{"compound": "C12H4F4Cl2Se2", "space_group": "P-1", "method": "r²SCAN+D3(BJ)+SOC", "remark": "doubtful", "conduction-band effective mass [m_e]": 3.96}
{"compound": "CuAlS2", "space_group": "P42/m", "method": "DFT (PBEsol)", "conduction-band effective mass [m_e]": 0.57, "experimental value": "CuAlS2 (I-42d): electron mass = 0.12 m_e (single crystal, exciton reflectivity analysis)"}
{"compound": "Rb2CaMgBi2", "space_group": "P-4m2", "method": "hybrid DFT (HSE06)", "conduction-band effective mass [m_e]": 0.11}
{"compound": "ScAgTeSe", "space_group": "P2/m", "method": "DFT (r2SCAN)", "conduction-band effective mass [m_e]": 0.36}